Simulation summary

1. C2H6 adsorbed on Al/Sc-terminated Al3Sc(111): detailed balance with unit sticking on r2SCAN+rVV10//rev-vdW-DF2 (remark: the same calculation in rev-vdW-DF2 missed its lab check on binding energies) log₁₀ of the desorption rate coefficient in s⁻¹ at 200 °C 11.5, log₁₀ of the desorption rate coefficient in s⁻¹ at 300 °C 11.9, log₁₀ of the desorption rate coefficient in s⁻¹ at 400 °C 12.1
2. decomposition of surface-bound SiHF$_{2}$ to surface-bound SiHF and fluorine adatom on Mo(111): r2SCAN+rVV10//rev-vdW-DF2 (remark: the same calculation in rev-vdW-DF2 missed its lab check) E$_{TS}$ − E$_{IS}$, with the adsorbed reactant as initial state 0.50 eV